Relaxed structures from a DFT study of a Si dangling bond (backed by three N) near the interface of SiO2 on Si3N4

They can include metastable forms and reference structures, such as a clean host or a free molecule. Learned potentials proposed many of the starting structures, and made any amorphous part.

A reaction's end (H11N81O75Si97, charge +1, net moment 1 μB), relaxed in HSE06:
264
Lattice="11.3 0 0 0 11.3 0 0.0291 0.0511 25.4063" pbc="T T T"
O 6.31 10.132 0.149
Si 6.875 8.614 0.246
Si 3.218 9.721 0.31
O 10.501 10.578 0.323
O 9.007 5.887 0.38
N 1.806 6.473 0.351
N 10.724 7.865 0.448
Si 9.652 2.233 0.683
O 4.998 5.925 0.806
N 4.202 8.362 0.824
N 1.68 9.263 0.885
O 11.081 2.953 0.967
Si 1.154 2.029 1.07
Si 6.119 4.792 1.074
N 3.777 11.134 1.099
N 8.3 3.063 1.252
Si 3.482 3.828 1.33
Si 5.504 10.893 1.284
Si 10.025 6.604 1.406
N 6.258 1.024 1.612
O 2.553 2.546 1.697
N 5.092 3.507 1.729
N 6.644 7.959 1.848
N 9.277 0.863 1.854
Si 10.636 11.112 1.871
Si 7.769 1.573 2.046
N 11.225 5.518 2.008
Si 1.549 6.141 1.97
N 0.668 0.889 2.229
N 2.729 4.965 2.344
N 7.121 5.26 2.422
Si 5.042 8.408 2.38
Si 1.317 9.193 2.579
Si 5.52 2.146 2.718
Si 8.038 3.863 2.744
N 5.21 10.046 2.81
Si 7.409 6.895 2.934
N 9.159 7.063 2.933
H 10.282 9.048 2.924
N 10.991 9.769 2.862
Si 3.762 11.013 2.891
N 1.496 7.545 3.082
N 7.092 2.53 3.389
Si 10.992 4.633 3.449
H 3.703 6.824 3.475
N 2.386 10.185 3.52
N 4.312 1.26 3.638
N 9.474 3.892 3.704
N 4.453 7.461 3.703
H 9.7 1.487 3.833
Si 0.704 1.704 3.836
N 0.875 3.438 3.756
Si 2.39 4.24 3.851
N 10.456 1.334 4.482
Si 9.705 6.748 4.561
N 6.885 7.208 4.609
N 2.444 5.668 4.732
N 11.191 6 4.658
Si 1.383 6.925 4.723
N 1.952 1.145 4.909
N 3.43 3.517 4.999
Si 3.524 1.855 5.107
Si 1.894 10.716 5.104
H 7.395 2.378 5.192
Si 5.268 7.149 5.18
N 8.565 5.514 5.315
Si 9.045 3.87 5.393
N 0.329 10.403 5.682
Si 10.288 0.303 5.78
N 8.033 2.648 5.95
N 9.28 7.788 5.87
Si 3.313 4.976 5.97
N 4.878 5.638 6.045
Si 7.825 6.851 6.008
N 1.878 7.704 6.205
N 3.081 10.144 6.239
H 10.896 4.917 6.262
N 8.918 10.684 6.273
H 5.553 10.658 6.447
N 5.094 8.26 6.536
N 10.178 4.276 6.598
N 4.18 1.531 6.683
Si 3.377 8.523 6.784
Si 9.309 9.105 6.917
Si 4.28 11.132 6.982
N 10.736 0.862 7.304
N 2.279 5.176 7.368
N 7.004 6.551 7.444
Si 0.363 10.65 7.385
Si 5.791 5.26 7.467
Si 7.447 2.475 7.558
N 6.06 3.537 7.658
Si 1.845 6.806 7.738
N 7.7 9.16 7.74
Si 7.973 10.901 7.753
N 6.785 0.868 7.921
Si 6.327 8.142 7.871
N 10.762 9.299 7.957
N 1.632 0.23 8.142
Si 4.661 2.543 8.09
N 0.556 3.19 8.224
Si 10.23 3.815 8.254
N 3.188 7.695 8.312
Si 0.526 1.513 8.401
N 8.918 2.73 8.489
Si 1.947 4.079 8.626
N 4.207 10.849 8.706
N 3.24 3.08 8.869
N 4.9 5.537 8.874
N 0.598 6.967 8.931
Si 5.651 0.375 9.246
N 8.879 11.178 9.181
Si 0.248 8.617 9.304
Si 2.586 10.983 9.44
Si 4.299 7.021 9.451
N 5.618 8.153 9.47
Si 9.405 1.474 9.582
N 10.199 4.913 9.551
H 5.263 4.984 9.641
N 5.078 1.866 9.705
N 1.691 9.559 9.86
N 11.091 1.307 9.96
H 9.348 4.906 10.095
N 1.689 4.83 10.157
Si 0.244 5.766 10.194
N 6.47 10.653 10.289
Si 3.549 2.306 10.419
N 2.397 1.006 10.667
Si 8.051 11.192 10.677
N 10.904 8.693 10.885
Si 5.87 9.148 10.854
N 8.438 1.591 10.97
N 3.845 6.502 11.031
H 8.794 7.06 11.025
Si 0.642 0.875 11.374
Si 2.913 5.029 11.35
Si 1.171 9.223 11.464
N 3.657 3.487 11.703
N 11.16 6.266 11.825
Si 9.964 7.554 11.764
O 7.058 8.757 11.917
N 4.472 9.176 11.909
N 8.705 10.775 12.227
Si 3.759 7.645 12.32
N 0.944 10.69 12.264
N 2.032 8.024 12.391
Si 9.077 1.189 12.489
N 10.783 1.609 12.586
O 2.215 5.425 12.771
O 5.589 4.748 12.93
Si 1.142 6.629 12.931
Si 7.444 9.949 13.002
N 6.09 11.069 13.021
Si 4.517 3.543 13.256
N 9.602 8.175 13.313
Si 4.616 10.247 13.314
H 10.184 8.977 13.53
O 3.264 11.122 13.503
O 5.396 2.245 13.575
O 8.028 1.659 13.656
N 4.649 7.061 13.748
Si 1.704 10.755 13.789
Si 6.502 1.155 13.947
Si 6.002 5.97 13.912
O 7.446 6.764 13.882
Si 0.109 1.893 14.134
O 1.164 3.103 14.208
O 0.827 6.899 14.505
Si 8.405 7.947 14.518
O 0.933 0.583 14.606
O 3.583 3.739 14.606
N 7.571 9.452 14.646
O 1.505 9.436 14.665
N 4.854 9.553 14.892
O 10.234 2.137 15.191
Si 4.516 7.927 15.242
O 6.193 5.169 15.316
Si 2.233 3.3 15.426
O 6.391 0.54 15.457
Si 1.525 8.035 15.453
Si 6.288 10.202 15.63
O 3.044 7.642 15.817
O 9.112 7.762 15.952
O 2.415 1.884 16.247
O 5.628 7.402 16.323
O 1.53 4.378 16.461
Si 6.329 5.973 16.709
Si 10.235 1.983 16.793
O 10.506 5.807 16.836
O 0.821 8.254 16.878
O 8.752 1.538 17.174
Si 9.297 6.797 17.234
O 6.158 9.975 17.238
O 0.088 0.97 17.268
O 7.821 6.108 17.327
Si 1.693 0.904 17.377
Si 0.205 4.669 17.398
O 10.571 3.371 17.504
O 1.968 10.582 17.488
O 5.476 5.126 17.743
Si 1.22 9.26 18.1
O 4.69 2.794 18.387
Si 7.976 1.787 18.557
O 7.282 3.25 18.595
Si 5.838 10.771 18.621
O 6.841 0.699 18.722
O 2.271 1.576 18.734
Si 5.809 3.911 18.737
O 9.654 7.52 18.653
O 11.095 9.701 18.739
O 4.385 0.163 18.765
O 0.58 5.073 18.902
Si 3.834 1.642 19.137
O 2.095 8.402 19.192
Si 9.978 8.847 19.543
O 9.049 1.5 19.723
O 8.564 9.578 19.787
O 6.037 9.832 19.933
O 5.744 4.628 20.177
O 3.84 6.569 20.219
Si 0.735 4.963 20.499
Si 2.502 7.469 20.472
O 3.922 2.104 20.681
O 1.834 3.803 20.741
O 1.314 6.434 20.915
Si 7.368 9.84 20.86
Si 4.84 5.61 21.081
O 10.607 8.744 21.051
Si 8.962 0.985 21.251
O 10.653 4.542 21.299
Si 3.135 3.238 21.513
O 7.662 11.319 21.506
O 10.231 0.058 21.625
O 2.865 8.45 21.723
O 8.96 2.399 22.049
O 3.992 4.54 21.963
O 5.794 6.521 21.993
O 7.263 8.706 22.018
Si 10.833 9.952 22.135
O 1.107 10.26 22.386
Si 10.04 3.544 22.459
O 2.665 2.461 22.828
Si 6.813 7.395 22.874
O 11.28 2.679 23.01
Si 2.18 9.201 22.964
O 8.095 6.485 23.292
O 10.124 9.444 23.498
Si 1.405 2.936 23.68
O 9.329 4.316 23.704
O 1.449 4.614 23.766
O 1.269 8.142 23.801
O 3.679 6.54 24.017
O 3.216 9.812 24.07
Si 8.335 5.356 24.437
N 6.119 7.773 24.404
Si 2.543 5.498 24.582
H 9.587 1.764 24.731
O 1.496 1.89 24.921
O 6.922 4.763 25.026
Si 4.708 7.161 25.137
Si 9.96 9.256 25.082
O 3.359 4.235 25.193
Si 1.079 7.987 25.388
O 8.449 8.874 25.382

A reaction's end (H11N81O75Si97, charge +1, net moment 1 μB), relaxed in HSE06:
264
Lattice="11.3 0 0 0 11.3 0 0.0291 0.0511 25.4063" pbc="T T T"
O 6.304 10.146 0.139
Si 6.869 8.626 0.237
N 1.795 6.474 0.347
Si 3.219 9.73 0.306
O 10.499 10.588 0.329
O 9.012 5.895 0.361
N 10.722 7.871 0.435
Si 9.635 2.254 0.699
O 5 5.92 0.789
N 4.195 8.367 0.808
N 1.68 9.268 0.878
O 11.083 2.952 0.957
Si 1.155 2.03 1.065
Si 6.132 4.796 1.078
N 3.78 11.145 1.092
N 8.299 3.094 1.297
Si 3.484 3.836 1.328
Si 5.512 10.909 1.285
Si 10.013 6.616 1.403
N 6.271 1.034 1.63
O 2.557 2.55 1.687
N 5.093 3.514 1.727
N 9.269 0.875 1.837
N 6.628 7.965 1.824
Si 10.624 11.13 1.884
N 11.207 5.512 2.005
Si 1.527 6.136 1.965
Si 7.779 1.596 2.082
N 0.682 0.885 2.219
N 2.721 4.97 2.34
N 7.113 5.283 2.428
Si 5.034 8.416 2.365
Si 1.305 9.195 2.571
Si 5.522 2.157 2.725
Si 8.035 3.894 2.803
N 5.205 10.052 2.802
Si 7.396 6.923 2.941
N 9.151 7.107 2.893
H 10.276 9.056 2.933
N 10.986 9.775 2.859
Si 3.759 11.017 2.882
N 1.474 7.545 3.077
N 7.078 2.547 3.42
H 3.629 6.872 3.448
Si 10.982 4.616 3.451
N 2.385 10.182 3.515
N 4.308 1.263 3.635
N 0.877 3.424 3.743
N 9.493 3.846 3.739
N 4.4 7.48 3.676
Si 0.71 1.694 3.824
Si 2.38 4.236 3.842
H 9.729 1.868 4.085
N 10.467 1.289 4.452
Si 9.653 6.713 4.522
N 11.158 5.993 4.645
N 6.822 7.376 4.572
N 2.409 5.661 4.732
Si 1.339 6.913 4.712
N 1.957 1.139 4.907
N 3.429 3.519 4.993
Si 3.522 1.856 5.097
N 8.436 5.549 5.108
Si 5.238 7.195 5.137
Si 1.889 10.716 5.092
H 7.429 2.453 5.196
Si 9.033 4.018 5.45
N 0.321 10.414 5.676
Si 10.28 0.309 5.774
N 9.26 7.773 5.84
Si 7.782 6.842 5.907
N 8.07 2.705 5.961
Si 3.306 4.98 5.951
N 4.864 5.66 6.013
N 1.852 7.69 6.207
N 3.061 10.137 6.246
N 8.919 10.677 6.27
H 10.842 5.008 6.361
H 5.55 10.658 6.432
N 5.053 8.267 6.538
N 4.173 1.524 6.685
N 10.167 4.313 6.658
Si 3.345 8.514 6.781
Si 9.291 9.077 6.88
Si 4.273 11.123 6.966
N 10.717 0.846 7.324
N 2.283 5.16 7.371
Si 5.793 5.265 7.413
N 6.997 6.552 7.385
Si 0.35 10.639 7.375
Si 7.469 2.491 7.544
N 6.061 3.538 7.642
Si 1.83 6.781 7.726
N 7.685 9.158 7.735
Si 7.976 10.889 7.73
Si 6.318 8.13 7.806
N 6.798 0.867 7.915
N 10.754 9.284 7.95
N 1.627 0.212 8.137
Si 4.67 2.547 8.073
Si 10.242 3.806 8.243
N 0.573 3.16 8.284
N 3.163 7.681 8.318
Si 0.527 1.496 8.404
N 8.924 2.718 8.516
Si 1.952 4.06 8.626
N 4.218 10.837 8.705
N 4.912 5.528 8.839
N 3.26 3.082 8.879
N 0.585 6.944 8.934
Si 5.662 0.385 9.216
N 8.865 11.154 9.182
Si 0.249 8.6 9.281
Si 4.287 6.989 9.417
N 5.607 8.134 9.436
Si 2.591 10.975 9.42
Si 9.417 1.448 9.564
N 10.193 4.891 9.588
H 5.284 4.968 9.595
N 5.095 1.864 9.703
N 1.701 9.543 9.853
N 11.09 1.255 9.968
H 9.448 4.678 10.235
N 1.704 4.831 10.164
Si 0.243 5.742 10.187
N 6.457 10.656 10.302
Si 3.564 2.293 10.407
N 2.412 0.987 10.666
Si 5.767 9.18 10.746
Si 8.049 11.191 10.664
N 10.919 8.683 10.882
N 8.452 1.567 10.977
N 3.876 6.475 11.021
Si 2.927 5.009 11.341
Si 0.662 0.85 11.363
Si 1.199 9.209 11.451
H 7.756 8.082 11.639
N 3.668 3.469 11.706
N 11.165 6.242 11.844
Si 10.027 7.554 11.791
O 7.041 8.714 11.889
N 4.499 9.148 11.917
N 8.715 10.733 12.211
Si 3.773 7.603 12.31
N 0.963 10.665 12.268
N 2.051 8 12.38
Si 9.104 1.165 12.482
N 10.799 1.577 12.593
O 2.243 5.414 12.774
O 5.614 4.723 12.936
Si 1.166 6.609 12.938
N 6.102 11.036 13.018
Si 7.475 9.993 13.059
Si 4.525 3.524 13.247
N 9.613 8.202 13.327
Si 4.62 10.223 13.321
H 10.121 9.067 13.489
O 3.284 11.113 13.498
O 5.411 2.221 13.558
O 8.047 1.598 13.663
N 4.673 7.039 13.742
O 7.464 6.78 13.827
Si 1.721 10.738 13.79
Si 6.509 1.139 13.948
Si 6.027 5.949 13.907
Si 0.128 1.872 14.138
O 1.191 3.075 14.198
O 0.838 6.891 14.505
Si 8.42 7.931 14.539
O 0.944 0.557 14.611
O 3.607 3.719 14.609
O 1.559 9.413 14.662
N 7.577 9.438 14.664
N 4.86 9.524 14.889
O 10.254 2.133 15.189
Si 4.528 7.894 15.242
O 6.275 5.166 15.307
Si 2.25 3.282 15.426
O 6.377 0.517 15.452
Si 1.545 8.018 15.46
Si 6.269 10.186 15.655
O 3.061 7.6 15.818
O 9.111 7.729 15.965
O 2.425 1.868 16.247
O 5.658 7.382 16.308
O 1.542 4.366 16.45
Si 6.357 5.954 16.716
Si 10.245 1.977 16.795
O 10.517 5.792 16.836
O 0.834 8.247 16.875
O 8.754 1.543 17.158
O 0.093 0.956 17.262
Si 9.314 6.774 17.262
O 6.136 9.955 17.25
Si 1.698 0.892 17.382
Si 0.225 4.657 17.402
O 7.834 6.093 17.359
O 10.59 3.361 17.506
O 1.976 10.572 17.484
O 5.472 5.098 17.709
Si 1.226 9.253 18.106
O 4.685 2.782 18.382
Si 7.978 1.781 18.548
O 7.277 3.24 18.583
Si 5.834 10.766 18.639
O 6.844 0.688 18.688
O 2.268 1.568 18.738
Si 5.803 3.9 18.732
O 9.676 7.509 18.664
O 11.097 9.694 18.729
O 4.382 0.157 18.775
O 0.603 5.073 18.896
Si 3.831 1.638 19.148
O 2.103 8.397 19.188
Si 9.987 8.846 19.555
O 9.053 1.49 19.704
O 8.565 9.566 19.775
O 6.044 9.831 19.942
O 5.746 4.639 20.155
O 3.841 6.567 20.21
Si 0.748 4.963 20.502
Si 2.509 7.47 20.479
O 3.93 2.104 20.685
O 1.855 3.81 20.729
O 1.316 6.438 20.911
Si 7.381 9.836 20.866
Si 4.847 5.616 21.077
O 10.617 8.748 21.055
Si 8.976 0.987 21.242
O 10.663 4.54 21.283
Si 3.145 3.242 21.52
O 7.673 11.322 21.491
O 10.244 0.059 21.603
O 2.874 8.457 21.719
O 8.97 2.405 22.025
O 4.013 4.538 21.957
O 5.803 6.535 21.971
O 7.28 8.706 22.016
Si 10.845 9.96 22.142
O 1.121 10.266 22.37
Si 10.048 3.548 22.454
O 2.669 2.464 22.825
Si 6.816 7.397 22.876
O 11.29 2.682 22.994
Si 2.188 9.208 22.965
O 8.092 6.479 23.279
O 10.133 9.466 23.5
Si 1.408 2.941 23.682
O 9.331 4.323 23.685
O 1.453 4.62 23.748
O 1.275 8.15 23.794
O 3.675 6.543 24.009
O 3.22 9.829 24.063
Si 8.335 5.356 24.433
N 6.113 7.783 24.39
Si 2.539 5.504 24.582
H 9.548 1.822 24.733
O 1.498 1.892 24.914
O 6.927 4.759 25.02
Si 4.707 7.162 25.132
Si 9.959 9.27 25.088
O 3.349 4.237 25.188
Si 1.076 7.993 25.384
O 8.442 8.884 25.354
